[PBEsol on HSE06 geometries] InGaZnO4 (P2/m), V_{Ga}–Si_{Ga}, Ga and Zn ordered in rows, charge -1, spin 1/2, about C1 symmetry, nucleus: In with 6 O at 2.09 to 2.29 Å, 4.83 Å from the atom with the most spin (remark: this charge is never the stable one; the isotropic part lacks core polarization): isotropic part of the ¹¹⁵In hyperfine interaction = -26.8 MHz, b(¹¹⁵In) (A∥ = a + 2b) = 0.95 MHz
[r2SCAN+rVV10] (benzene)(1,3-cyclohexadiene)ruthenium adsorbed on amorphous SiO2 with 4.1 Si-CH3 per nm², coverage 0.69 per nm², intact (remark: one small patch, and a learned potential made the glass): minimum nonbonded C(ads)···H(surf) distance = 2.68 Å, largest change in Ru–C bond distance upon adsorption = 0.046 Å, largest Δd(C-C) on adsorption = -0.013 Å
[LAK] YRuB2 (Pnma), r2SCAN structure, axes b < a < c: ρ₀λ product along a (constant mean free path approximation) = 22.6 ×10⁻¹⁶ Ω m², ρλ along the b axis at constant λ = 19.3 ×10⁻¹⁶ Ω m², ρλ along the c axis at constant λ = 24.2 ×10⁻¹⁶ Ω m², resistivity-mean free path product ρλ in the constant-λ approximation (from the orientationally averaged conductivity) = 21.8 ×10⁻¹⁶ Ω m²
[r2SCAN with HSE06 band edges] CuAu-ordered GaAlAs2 (P-4m2), Cu_{i} defect, an ordered alloy (remark: a lower state may be missing; less sure for a partly filled d or f shell; may be too deep; only probably shallow): transition level ε(0/+1) measured from the VBM = 1.74 eV, transition level ε(0/+1) measured down from the CBM = 0.11 eV
[HSE06 on r2SCAN geometries] non-crystalline In–Ga–Zn oxide with [In]:[Ga]:[Zn] = 2:1:1, O atom (bonded to 1 In, 1 Ga and 1 Zn; 3.77 Å from the defect) at interstitial H (charge +1; as a hydroxyl; nearest metals Zn at 2.6 Å, In at 2.6 Å, In at 2.6 Å, Zn at 3.0 Å and Ga at 3.0 Å) (remark: such values missed their lab check; a learned potential made the glass): C_Q(¹⁷O) = 5.30 MHz
[r2SCAN+rVV10//rev-vdW-DF2] the reaction Cu(Cp)* + H* → Cu* + CpH* on Cu(111) (remark: this method puts whole depositions too far uphill): energy of reaction with all species adsorbed separately = 0.73 eV
[HSE06+D3(BJ)] N vacancy near the h-BN/monolayer WSe2 interface, 1.9 Å into the h-BN from interface 1, total charge +1, reaction: the N vacancy + H2 → 2 H on its cations (remark: one path at one site in one model; an end point may not be fully relaxed; may include a change elsewhere in the stack; not checked against measurements): ΔE‡ (forward) = 0.14 eV, reverse activation energy = 2.00 eV, E_FS − E_IS = -1.87 eV
[rev-vdW-DF2] CH3O-covered Ru(10-15), 1.35 nm² cell: Φ at 5.9 adsorbates per nm² = 3.58 eV, mean atoms-in-molecules (Bader) net charge per adsorbate at 5.9 per square nanometre = -0.49 e, Φ at 6.6 adsorbates per nm² = 3.46 eV, mean atoms-in-molecules (Bader) net charge per adsorbate at 6.6 per square nanometre = -0.49 e, Φ at 8.9 adsorbates per nm² = 3.34 eV, mean atoms-in-molecules (Bader) net charge per adsorbate at 8.9 per square nanometre = -0.50 e
[r2SCAN meta-GGA] non-crystalline In–Ga–Zn oxide with [In]:[Ga]:[Zn] = 5:1:6, O atom (bonded to 3 In and 1 Zn; 3.84 Å from the defect) at an O vacancy holding one H (charge -1; as H on metal; the missing O was bonded to 1 In, 1 Ga and 2 Zn; nearest metals Zn at 1.9 Å, Ga at 1.9 Å, In at 2.2 Å, Zn at 2.3 Å and Zn at 3.4 Å) (remark: such values missed their lab check; a learned potential made the glass; it may ionize in a larger cell; metals trap two of the electrons, and in HSE06 such forms are almost never as stable as charge +1): C_Q(¹⁷O) = -3.51 MHz, asymmetry parameter of the nuclear quadrupole interaction = 0.84
[harmonic transition-state theory on optB88-vdW//rev-vdW-DF2] CH3O* dissociation to HCHO* + H* on Si-terminated RhSi(011), a MnP-type structure indexed with b < a < c (remark: the same calculation in rev-vdW-DF2 missed its lab check on barriers): decadic logarithm of the forward rate coefficient in s⁻¹ at 200 °C = -1.0, decadic logarithm of the forward rate coefficient in s⁻¹ at 300 °C = 1.2, decadic logarithm of the forward rate coefficient in s⁻¹ at 400 °C = 2.8, log10 of the reverse rate constant in s⁻¹ at 300 °C, per site at unit coverages = 7.2
[DD-r2SCAN] c-Si, O_{i}–C_{i}, in its lowest form at each charge: minimum principal component of the elastic dipole tensor for q = 0 (positive = expansive) = -1.7 eV, middle principal value of the elastic dipole tensor P_ij at q = 0 (positive = expands the crystal) = 6.0 eV, largest principal value of the elastic dipole tensor in charge state 0 (positive for lattice expansion) = 23.9 eV
[r2SCAN+rVV10] 4H-SiC(0001) slab with every top-layer silicon atom terminated by one OH group, reaction O-H* + SiMe3(NMe2) → O-SiMe3* + HNMe2 (SiMe3(NMe2) = (dimethylamino)trimethylsilane), 0.98 nm² cell (remark: on the hexagonally stacked one of this polytype's two terraces): bond distance of the new Si-O bond in the final state = 1.66 Å